HSE06 run on a-Al₂O₃/a-In₃GaZn₂O₈ stack, O atom (bonded to 2 Al at 1.82 to 1.91 Å, 1 In at 2.16 Å and 1 Zn at 2.18 Å; 2.5 Å from the defect's centre; 0.6 Å into the amorphous Al2O3 from the interface) at an O vacancy (charge +2; 0.4 Å into the amorphous Al2O3 from the interface) in a stack (remark: one small model of the interface; includes a wider rearrangement of the stack) finished: q_IAO(O) in the ground state = -0.93 e
PBEsol on HSE06 geometries run on 4H-silicon carbide, P–Mg complex (PC–MgSi), 4H polytype, charge 0, spin 1/2, on the quasi-cubic site of C and the quasi-cubic site of Si, about Cs symmetry, nucleus: Si with 4 C at 1.85 to 1.89 Å, 1.85 Å from the atom with the most spin, mean of 2 alike (remark: the isotropic part lacks core polarization) finished: ²⁹Si isotropic hyperfine coupling constant = 16.9 MHz, axial spin-dipolar term b of the ²⁹Si A-tensor (A∥ = a_iso + 2b) = 0.22 MHz
r2SCAN run on Si on Al's site near the interface of amorphous Al2O3 on amorphous SiO2, 0.1 Å into the amorphous Al2O3 from interface 2, at a site bonded to 4 O, Fermi level at the VBM of amorphous Al2O3, against Si and fcc Al (remark: one site in one model; not checked against measurements) finished: formation energy for a defect charge of +1 = -1.45 eV, formation energy for a defect charge of 0 = 3.22 eV
HSE06 band edges on the r2SCAN+rVV10 line-up run on short-circuited WN(0001)/Zn₀.₆₇Mg₀.₃₃O(0001)/WN(0001) capacitor with a wurtzite film and W-terminated electrodes, N = 8 cation planes, zigzag-chain ordering of the minority cation, WN (NiAs type) strained to the film, monodomain (remark: this method missed its lab check; an interface reacted; carriers spilled into the film in r2SCAN+rVV10, so barriers and fields reflect a pinned band edge, not the interface) finished: n-type SBH (polarization away from the interface) = -0.24 eV, E_C − E_F at the interface that the polarisation points towards = -0.36 eV, E_F − E_V at the interface that the polarisation points away from = 3.69 eV, hole barrier Φ_h at the interface with positive bound polarization charge = 3.81 eV
RPBE on r2SCAN geometries run on tungsten mononitride [Pm3̄m, no. 221], Re interstitial (Reᵢ) (remark: not checked against measurements; it pushes an atom of W off its site) finished: solution energy of Re relative to bulk Re = 1.65 eV
a mean-field microkinetic model on RPBE//rev-vdW-DF2 (worse than guessing on published processes) run on thermal ALD of Cu on Cu(111) from Cu(hfac)2, then O2, then NH3, doses: 10 Pa for 2 s then 100 Pa for 10 s then 100 Pa for 10 s, with 5 s purges, hfac: hexafluoroacetylacetonate (remark: this model missed its lab check; the precursor already loosens a ligand as it lands; the model has no sink for the precursor's carbon, so any that stays limits growth; saturation is unsure, as dense layers rebuild the surface; no growth of Cu, with solid Cu3N (which is unstable to its elements at 300 °C, and so stands for an impure film) favoured; that may be false, as this functional puts deposition too far uphill) finished: net Cu gain per ALD cycle at a substrate temperature of 200 °C = 0.00 atoms/nm²
r2SCAN run on monoclinic hafnium oxide [P2₁/c, no. 14], W–Si complex (WHf–SiHf), overall spin moment 1 μB when the defect charge is -1, 2 μB when it is -2, metastable arrangement when it is -1 (remark: may be a broken-symmetry spin state; the carrier changes its orbital on the way; the host also self-traps holes; such barriers missed their lab check, and real ones can be far lower) finished: non-radiative hole-capture barrier by Marcus theory, starting from charge state -2 = 2.12 eV
BEEF-vdW on rescaled rev-vdW-DF2 geometries run on H in place of one Al atom in the top plane of the Al/Ru-terminated RuAl(110) surface, H sits at the side of the vacancy, whose formation is included (remark: the same calculation in rev-vdW-DF2 missed its lab check on pure metals) finished: substitution energy E_sub, H on Al site, μ_H = ½ μ(H₂, gas), μ_Al = μ(bulk Al) = 2.61 eV, E_segr from a like site at 4.2 Å depth to this site (negative if exothermic) = -1.45 eV
r2SCAN on r2SCAN+rVV10 geometries run on amorphous La₂O₃ network, reaction La-O + NH3 → La-NH2 + H-O of one molecule with one La-O bond, one typical site: 2.46 Å bond, attacked La with 7 O neighbors, leaving O with 4 La neighbors, angles to the bond 104°, 106° and 135° (remark: not checked against measurements; a learned potential made the glass; other bonds change too; the search is unsure in glasses with a metal; includes a lasting rearrangement of the glass) finished: E(pre-reaction complex) − E(empty glass) − E(free molecule) = -0.15 eV
PBEsol ΔSCF on r2SCAN+rVV10 geometries run on hydroxylated m-ZrO₂(1̄11) at a bridging OH coverage of 4.5 nm⁻², N atom (bonded to 3 C, and to Zr of the surface) of intact adsorbed NMe3, surface coverage 0.75 nm⁻² (remark: not checked against measurements) finished: core-level N 1s binding-energy shift (relative to N bonded to 3 C in gaseous NMe3) = -0.30 eV
optB88-vdW//rev-vdW-DF2 run on CH₃CH(CH₃)NC(CH₃)NC(CH₃)CH₃(a) → CH₃CH(CH₂)NC(CH₃)NC(CH₃)CH₃(a) + H(a) on the Al-terminated (100) face of NiAl (remark: not checked against measurements) finished: energy change of the surface reaction, each species adsorbed on its own = -0.63 eV
harmonic transition-state theory on rev-vdW-DF2 run on reaction Al(N(CH3)2)3* → Al(N(CH3)2)2* + N(CH3)2* on Al/Sc-terminated Al3Sc(111) precovered with 2.0 acac per nm², 2.03 nm² cell, acac: acetylacetonate (remark: this method missed its lab check on clean surfaces' barriers; the layer rearranges into a higher form than its reference, and a lower one may exist; may be too fast, as any rise to the separated fragments isn't counted) finished: log10 k_fwd (s⁻¹) at 200 °C = 5.2, log10 k_fwd (s⁻¹) at 300 °C = 6.6, log10 k_fwd (s⁻¹) at 400 °C = 7.6
r2SCAN+rVV10 run on arsenic triselenide [C2/m, no. 12], Li interstitial (Liᵢ) finished: nearest-neighbour Li–Se distance, charge state +1 = 2.67 angstrom
transition-state theory on rev-vdW-DF2//r2SCAN+rVV10 run on α-cristobalite SiO2(101) with 4.9 single silanols per nm², reaction Cr(CO)6 → Cr(CO)5* + CO (neutral ligand's displacement), 1.63 nm² cell (remark: not checked against measurements) finished: log10 of the rate constant in s⁻¹ from the adsorbed state at 300 °C = -0.5, log10 of the rate constant in s⁻¹ from the adsorbed state at 400 °C = 1.6
transition-state theory on ωB97M-V//r2SCAN+rVV10 run on Ge(100)-(2×1), with one H on each dimer atom, reaction Ge-H* + SiCl4 → Ge-Cl* + SiHCl3 (ligand's swap with surface hydrogen), 1.28 nm² cell (remark: not checked against measurements) finished: log10 of the rate constant in s⁻¹ from the adsorbed state at 300 °C = -2.5, log10 of the rate constant in s⁻¹ from the adsorbed state at 400 °C = -0.3
r2SCAN + T-matrix and Boltzmann transport run on zinc-blende aluminum phosphide [F4̄3m, no. 216], Fe at the Al position (FeAl), charge q = 0, 2S = 5 (remark: this method missed its lab check; leaves out scattering by the defect's spin or reorientation) finished: κ_L at 300 K with 1 × 10¹⁷ defects/cm³ = 106 W/mK, 300 K lattice thermal conductivity at a defect density of 1E18 cm-3 = 105 W/mK, κ_lat(300 K) at a defect concentration of 1×10¹⁹ cm⁻³ = 97.1 W/mK, lattice thermal conductivity at 300 K for a defect concentration of 1 × 10²⁰ cm⁻³ = 64.4 W/mK, phonon thermal conductivity at 300 K and a defect density of 1 × 10²¹ cm⁻³ = 26.9 W/mK
HSE06 run on α-Al2O3 [R-3c], Ge on Al's site next to La on Al's site, in its lowest form at each charge (remark: not checked against measurements) finished: algebraically smallest eigenvalue of P_ij, the elastic dipole tensor, in the +1 charge state with E_F at the valence-band edge (positive if the crystal expands) = 25.1 eV, elastic dipole P_mid (intermediate eigenvalue, positive for outward expansion of the crystal), charge +1, E_F = VBM = 33.8 eV, largest elastic dipole eigenvalue at charge +1, Fermi energy at the valence-band maximum (positive if the lattice expands) = 33.8 eV
binary-encounter-Bethe (BEB) theory on G0W0 levels//ωB97X-D3(BJ) run on gaseous GaMe2(GeH3), name: (germyl)dimethylgallium (remark: not checked against measurements) finished: Maxwellian electron-impact ionization rate coefficient at T_e = 2 eV = 4.8e-16 m³/s, Maxwellian electron-impact ionization rate coefficient at T_e = 3 eV = 3.7e-15 m³/s, Maxwellian electron-impact ionization rate coefficient at T_e = 5 eV = 2.3e-14 m³/s, Maxwellian electron-impact ionization rate coefficient at T_e = 10 eV = 1.1e-13 m³/s
RPBE-D3//r2SCAN+rVV10 run on Ru(acac)3 adsorbed on Si0.5Ge0.5(100)-(2×1), with one H on each dimer atom, coverage 0.41 per nm², intact (remark: not checked against measurements; one random arrangement of the alloy) finished: electronic adsorption energy ΔE_ads, exothermic negative = -0.65 eV
PBEsol run on clean Mo(110), band of the Mo-C stretch of C bonded to three Mo and O (one mode per cell) at the reacting site after the step CoCp(CO)2 → Co(C5H5)(CO)* + CO*, 1.1 nm² surface cell (remark: not checked against measurements; the product may have lower forms) finished: infrared band strength per cell for out-of-plane polarisation = 0.2 km/mol
r2SCAN+rVV10 run on isolated Ga adatom on Cl-passivated Si(111) with one Cl per top-layer Si atom (remark: this method missed its lab check on metal adatoms; may depend on the cell and k-mesh) finished: E_ads (vs. isolated atom, negative = bound) = -1.504 eV
rev-vdW-DF2 run on a parallel bilayer of GaSe-type AlS in AbbA AbbA stacking, sites lettered from the bottom, anions in capitals (remark: not checked against measurements) finished: E_rel (reference: AbbA BccB stacking) = 60.20 meV per unit cell, interlayer distance between facing atomic planes = 3.726 angstrom
HSE06 run on HZO [Pc, no. 7], Mg–C complex (MgHf–CO), chemically ordered alloy, most stable configuration at every charge state (remark: the supercell may bias an open shell's anisotropy; not checked against measurements) finished: (-1/-2) charge transition level above the VBM at -1.5% hydrostatic volume change = 3.713 eV, (-1/-2) charge transition level above the VBM at +1.5% hydrostatic volume change = 3.670 eV, ε(-1/-2) − E_VBM at -2% biaxial (001) strain = 3.752 eV, (-1/-2) charge transition level above the VBM at -1% strain under uniaxial stress along [100] = 3.639 eV, (-1/-2) charge transition level above the VBM at +1% strain under uniaxial stress along [100] = 3.741 eV
r2SCAN run on indium gallium oxide (amorphous, 1 In per 1 Ga), In atom (neighbours O at 2.04, 2.13, 2.13, 2.16 and 2.24 Å; H at 2.14 Å; nearest metal In at 3.05 Å; 2.14 Å from the defect) at an O vacancy holding one H (charge 0; as H on metal; the missing O was bonded to 3 In and 1 Ga; nearest metals Ga at 1.7 Å, In at 2.2 Å, In at 2.7 Å, In at 2.8 Å and Ga at 3.5 Å) (remark: a learned potential made the glass; this form is never the stable one in HSE06) finished: atomic s spin population ρ_s in the PAW sphere = 0.004 electrons, on-site p spin magnetisation within the PAW radius = 0.005 electrons, d contribution to the atomic spin moment inside the PAW sphere = 0.003 electrons